{"formula": "rhombohedral ordered Ti₀.₅Hf₀.₅C", "sg": "R3m", "xc": "DFT (LDA)", "remark": "doubtful: the gap is so narrow that the bands may be inverted", "hole effective mass (harmonic mean over directions) [m0]": 1.383}
{"formula": "hexagonal GaHfP₂F", "sg": "P6̄m2", "xc": "r2SCAN+rVV10", "formation enthalpy [eV/atom]": -1.13}
{"formula": "monoclinic ordered Ge₀.₂Si₀.₈", "sg": "C2/m", "case": "+3% uniaxial strain along [010]", "xc": "SevenNet-l3i5 (machine-learned potential)", "strain energy Es [meV per atom]": 6.885, "stress along the uniaxial loading direction (positive for tension) [GPa]": 3.483}
{"formula": "tetragonal Sr₂TiNbO₆", "sg": "P4/mmm", "case": "+4.5% shear strain between [110] and [001]", "xc": "TPSS", "density of electronic states g(E) within roughly 0.2 eV on either side of the Fermi level [states/eV per atom]": 0.194}
{"formula": "hexagonal ordered FeSe₀.₅Te₀.₅", "sg": "P6̄m2", "case": "+1.5% uniaxial strain along [1-100]", "xc": "DFT-PBEsol", "density of electronic states g(E) within roughly 0.2 eV on either side of the Fermi level [states/eV per atom]": 0.991, "spin polarisation in the vicinity of the Fermi level [%]": -26.69, "highest spin moment of any atom [μB]": 1.713, "strain energy Es [meV per atom]": 1.148, "stress along the uniaxial loading direction (positive for tension) [GPa]": 1.607}
{"formula": "CdHgS2", "sg": "P-4m2", "case": "+2% uniaxial strain along [110], other dimensions held", "xc": "DFT-PBEsol", "strain energy Es [meV per atom]": 1.961, "stress along the uniaxial loading direction (positive for tension) [GPa]": 1.436}
{"formula": "monoclinic Ti₂PtAl₅", "sg": "P2", "xc": "EAM (force field)", "isotropic shear modulus μ (Hill approximation) [GPa]": 33.13, "E_Hill [GPa]": 89.70, "ν (Hill average)": 0.354, "vL (polycrystal) [km s⁻¹]": 5.201, "polycrystalline transverse sound velocity [km s⁻¹]": 2.474, "θD from the mean sound velocity [K]": 326.6}
{"formula": "monoclinic Zr₂TiGeO₈", "sg": "Cm", "case": "-3.6% biaxial strain in the (010) plane", "xc": "DFT-PBEsol", "remark": "doubtful", "hole effective mass (harmonic mean over directions) [m0]": 1.593}